the Bi₂Hg₅Si₄F₃₆(0001) surface (space group No. 147) was studied in r2SCAN+rVV10, where its semilocal IP equals 10.69 eV and its electron affinity Eea calculated with a semilocal XC functional equals 7.73 eV. the HgTh(AsO₄)₂(100) surface (space group No. 119) was studied in r2SCAN+rVV10, where its semilocal IP equals 7.72 eV and its electron affinity Eea calculated with a semilocal XC functional equals 5.03 eV. Within r2SCAN+rVV10, the (001) surface of SnGe2S6 (space group Ccce) is found to have a semilocal IP of 6.07 eV and an electron affinity Eea calculated with a semilocal XC functional of 4.79 eV. the Li₅Pb₂Cl₁₃(102̄) surface (space group No. 2) was studied in r2SCAN+rVV10, where its semilocal IP equals 7.66 eV and its electron affinity Eea calculated with a semilocal XC functional equals 6.08 eV.